Q: What does r²SCAN+rVV10//rev-vdW-DF2 give for CH3 adsorbed on Ir(111) precovered with 1.9 hfac per nm² (1.61 nm² cell, hfac: hexafluoroacetylacetonate) (remark: the same calculation in rev-vdW-DF2 missed its lab check on clean surfaces; the clean surface's cell may differ in width)?
A: The ΔE_ads relative to the clean surface (positive = weaker adsorption) is 0.11 eV.

Task: estimate the harmonic transition-state theory on optB88-vdW//rev-vdW-DF2 result for the reaction TiCp2* → Ti(cyclo[CCHCHCHCH])(Cp)* + H* on Si/Ti-terminated C54-TiSi2(131) (axes a < b < c) (remark: the same calculation in rev-vdW-DF2 missed its lab check on barriers; an adsorbate's ring lies on the surface, and has nearly left its metal).
Answer: log10 k_fwd (s⁻¹) at 200 °C 4.3, log10 k_fwd (s⁻¹) at 300 °C 5.8, log10 k_fwd (s⁻¹) at 400 °C 6.8 and base-10 logarithm of the per-site reverse rate constant in s⁻¹ at 300 °C and unit coverages 4.8

Task: estimate the HSE result for potassium in an interstitial position in alpha-diarsenic tritelluride (C2/m) (remark: this charge state isn't settled).
Answer: nearest-neighbour K–As distance, charge state +1 2.93 angstrom

Task: estimate the HSE06 on r²SCAN geometries result for an O atom (bonded to 2 Ga and 2 Zn; 2.94 Å from the defect) at an O vacancy holding one H (charge +1; as H on metal; the missing O was bonded to 1 Ga and 2 Zn; nearest metals Zn at 1.7 Å, Zn at 2.0 Å, Ga at 2.9 Å, Ga at 3.0 Å and Ga at 3.4 Å) in a-GaZnO (Ga:Zn = 1:1) (remark: such values missed their lab check; a learned potential made the glass).
Answer: C_Q (e²qQ/h) of ¹⁷O 3.43 MHz

Q: What does optB86b-vdW on r²SCAN geometries give for Be on Mo's site in Mo3Si (Pm-3n) (rich limits set by the pure elements or spontaneous vacancies, ignoring other compounds) (remark: not checked against measurements)?
A: The dissolution energy of Be from bulk Be (Mo-rich) is 1.42 eV and the dissolution energy of Be from bulk Be (Si-rich) is 1.02 eV.

Task: estimate the transition-state theory on RPBE result for a single H adatom on Mo(100) (remark: the same calculation in r2SCAN+rVV10 missed its lab check on barriers; the search for paths was incomplete; a saddle lies slightly off the traced path; the prefactor is assumed, and may be tenfold off; only a scale, as the barrier is under 3 kT).
Answer: hopping rate per path in the easiest direction at 250 °C 5.8e+11 s⁻¹ and hopping rate per path in the easiest direction at 400 °C 1.4e+12 s⁻¹

Task: estimate the DD-RSH-CAM result for hydrogen in an interstitial position in ordered AlSb0.125As0.875 (F-43m) (ordered alloy) (remark: a lower state may be missing; this method missed its lab check).
Answer: (+1/−1) charge transition level above the VBM 0.74 eV and (+1/−1) charge transition level below the CBM 1.05 eV

Q: What does r²SCAN give for helium diffusing interstitially in molybdenum mononitride (MoN) (Pnma) (highest-lying saddle-point configuration for helium migration in the [010] direction, with 2 Mo and 2 N beside the migrating atom)?
A: The lower vibrational energy ħω of He perpendicular to the migration path (host atoms fixed) is 111 meV and the higher vibrational energy ħω of He perpendicular to the migration path (host atoms fixed) is 138 meV.

Task: estimate the transition-state theory with Eckart tunneling on PBE0-D3(BJ)//ωB97X-D3(BJ) result for the gas-phase ligand exchange Ru(Me-amd)2(CO)2 + BCl3 → Ru(Me-amd)Cl(CO)2 + BCl2N(C(CH3)(NCH3))(CH3) (Me-amd: N,N'-dimethylacetamidinate) (remark: not checked against measurements; overstated, as the saddle lies below the reactants).
Answer: log10(k_∞/cm³ molecule⁻¹ s⁻¹) at 100 °C -14.0, log10(k_∞/cm³ molecule⁻¹ s⁻¹) at 200 °C -14.5, log10(k_∞/cm³ molecule⁻¹ s⁻¹) at 300 °C -14.7 and log10(k_∞/cm³ molecule⁻¹ s⁻¹) at 400 °C -14.8

Q: What does HSE06 ΔSCF on r²SCAN+rVV10 geometries give for a surface Ga atom (bonded to 3 N, and to N of the adsorbate; level with the adsorbate-free surface's top heavy atom; Ga-N 1.92 to 1.96 Å, Ga-adsorbate N 1.96 Å) beside intact adsorbed Sn(NMe2)4 on bare GaN(10-10) surface (adsorbed at a surface density of 1.01 × 10¹⁴ per cm²) (remark: its lab check passed, but had no case like this; its calibration, in a metal, may not carry over)?
A: The Ga 2p3/2 binding energy (referenced to the vacuum level of the adsorbate-free surface, calibrated to one measured line) is 1121.97 eV.

Q: What does r²SCAN on r²SCAN+rVV10 geometries give for a surface O atom (bonded to 3 Hf, and to Si of the adsorbate; 1.4 Å below the adsorbate-free surface's top heavy atom) beside reacted SiCl4 (split into Cl3Si (on Hf and O) and Cl (with no bond to the surface)) on hydroxyl-terminated monoclinic HfO2 (-111) (terminal OH: 2.3 nm⁻², bridging OH: 2.3 nm⁻², H2O: 2.3 nm⁻²) (adsorbed at a surface density of 0.76 × 10¹⁴ per cm²) (remark: other products may be lower)?
A: The net Bader charge of the oxygen atom in the ground state is -1.49 e and the Q_Bader of O (final state, incl. core-hole charge) is -0.90 e.

Task: estimate the PBEsol on r²SCAN geometries result for platinum on the carbon site in vanadium aluminium carbide (V2AlC) (P63/mmc) (remark: not checked against measurements).
Answer: defect formation energy of dissolved Pt, carbon chemical potential from diamond, Pt from its bulk 5.55 eV